DFT results

* elementary step Rh(CH2CHCH2)2(CH2CHCH)* + * → Rh(CH2CHCH2)2* + CH2CHCH* on Rh(100): optB88-vdW//rev-vdW-DF2 (remark: the same calculation in rev-vdW-DF2 missed its lab check; a bond is so stretched that an adsorbate may be little more than its pieces; the path may not begin at the reactant's pose) energy barrier for the surface reaction from the adsorbed initial state 0.17 eV
* the reaction Al(EtCp)I* → Al(EtCp)* + I* on Al-terminated Ni2Al3(10-11): r2SCAN+rVV10//rev-vdW-DF2 (remark: the same calculation in rev-vdW-DF2 missed its lab check) energy barrier for the surface reaction from the adsorbed initial state 0.06 eV
* elementary step SiH2I2* → SiH2I* + I* on the Si-precovered (15.8 per nm²) Si-terminated PtSi(011) surface, axes b < a < c, 1.58 nm² cell: optB88-vdW//rev-vdW-DF2 (remark: the same calculation in rev-vdW-DF2 missed its lab check on clean surfaces' barriers; the search may have missed a lower arrangement of the layer) energy barrier for the surface reaction from the adsorbed initial state 0.30 eV, E_a,app (from the gas-phase reactant) -0.43 eV
* BHOC(CH3)(CHC(CH3)(O))* → BOC(CH3)(CHC(CH3)(O))* + H* on Ir(100): optB88-vdW//rev-vdW-DF2 (remark: the same calculation in rev-vdW-DF2 missed its lab check; the saddle is mainly another motion than the bond's breaking) energy barrier for the surface reaction from the adsorbed initial state 0.12 eV
* HI* → H* + I* on tetragonal MoSi2(110) (Mo/Si-terminated): r2SCAN+rVV10//rev-vdW-DF2 (remark: the same calculation in rev-vdW-DF2 missed its lab check) energy barrier for the surface reaction from the adsorbed initial state 0.16 eV, E_a,app (from the gas-phase reactant) -0.67 eV
* reaction Cu(dmap)2* → Cu(CH3N(CH3)CH2C(CH3)O)(dmap)* + H* on Al-terminated θ-CuAl2(001), dmap: 1-dimethylamino-2-propoxide: r2SCAN+rVV10//rev-vdW-DF2 (remark: the same calculation in rev-vdW-DF2 missed its lab check; a bond is so stretched that an adsorbate may be little more than its pieces; the barrier may be too low, as DFT didn't follow the whole path; the barrier may be far too high, as the path may not begin at the reactant's lowest pose) energy barrier for the surface reaction from the adsorbed initial state 1.81 eV
* the reaction SiH2I2* → SiHI2* + H* on Co/Si-terminated CoSi(100) precovered with 0.6 iPr-dad per nm², 1.56 nm² cell, iPr-dad: 1,4-diisopropyl-1,4-diazabutadiene: rev-vdW-DF2 (remark: this method missed its lab check on clean surfaces' barriers; an adsorbed state may be short-lived; it may split as it lands) energy barrier for the surface reaction from the adsorbed initial state 0.23 eV
* reaction cyclo[C(CH3)N(CH3)SiN(CH3)]* → SiN(C(CH3)(NCH3))(CH3)* on Ni/Si-terminated NiSi(010) (axes b < a < c): RPBE//rev-vdW-DF2 energy barrier for the surface reaction from the adsorbed initial state 0.15 eV
* the reaction Cu(cyclo[CCHCHCHCH])* → Cu* + cyclo[CCHCHCHCH]* on Cu(111): r2SCAN+rVV10//rev-vdW-DF2 (remark: the same calculation in rev-vdW-DF2 missed its lab check; an adsorbate's ring lies on the surface, and has nearly left its metal) energy barrier for the surface reaction from the adsorbed initial state 0.72 eV
* reaction Si2Cl6* → SiCl2SiCl3* + Cl* on Si-terminated CoSi2(111) precovered with 1.3 iPr-amd per nm², 1.49 nm² cell, iPr-amd: N,N'-diisopropylacetamidinate: optB88-vdW//rev-vdW-DF2 (remark: the same calculation in rev-vdW-DF2 missed its lab check on clean surfaces' barriers) energy barrier for the surface reaction from the adsorbed initial state 0.61 eV, E_a,app (from the gas-phase reactant) -0.14 eV
* H elimination from Mo((CH3)3CN)2(N(CH3)2)2* to Mo((CH3)3CN)2(CH3NCH2)(N(CH3)2)* + H* on the Mo(321) slab precovered by 9.0 NH species per nm², 1.67 nm² cell: r2SCAN+rVV10//rev-vdW-DF2 (remark: the same calculation in rev-vdW-DF2 missed its lab check on clean surfaces' barriers; the layer rearranges into a higher form than its reference, and a lower one may exist; it may split as it lands; the search may have missed a lower arrangement of the layer) energy barrier for the surface reaction from the adsorbed initial state 0.83 eV
* elementary step Si(CH3)2* + * → SiCH3* + CH3* on Pt(111): r2SCAN+rVV10//rev-vdW-DF2 (remark: the same calculation in rev-vdW-DF2 missed its lab check) energy barrier for the surface reaction from the adsorbed initial state 0.28 eV
* decomposition of AlH(N(CH3)2)* into Al(N(CH3)2)* and H* on the Al termination of NiAl(100): RPBE//rev-vdW-DF2 energy barrier for the surface reaction from the adsorbed initial state 0.32 eV
* N2H4* dissociation to 2 NH2* on Ru(0001) pre-covered with 5.9 O atoms/nm², 1.02 nm² cell: rev-vdW-DF2 (remark: this method missed its lab check on clean surfaces' barriers) energy barrier for the surface reaction from the adsorbed initial state 0.40 eV, reverse activation energy relative to the separately adsorbed products 1.46 eV, change in transition-state energy from the clean surface, with both energies relative to the gas -0.03 eV
* the reaction cyclo[CH2CH2CH2CH2CH2CH]* → cyclo[CH2CH2CH2CH2CHCH]* + H* on Si-terminated Mo5Si3(110): RPBE//rev-vdW-DF2 (remark: the barrier may be too low, as DFT didn't follow the whole path) energy barrier for the surface reaction from the adsorbed initial state 1.44 eV
* reaction Co(acac)2* → Co(CH3C(O)CHC(CH2)O)(acac)* + H* on Al/Co-terminated CoAl(110), acac: acetylacetonate: r2SCAN+rVV10//rev-vdW-DF2 (remark: the same calculation in rev-vdW-DF2 missed its lab check; the energy of spin polarization is rev-vdW-DF2's; the program warned about an electronic state; may be bound too weakly, as this method favours another spin; the slab's lower magnetic state isn't used) energy barrier for the surface reaction from the adsorbed initial state 0.56 eV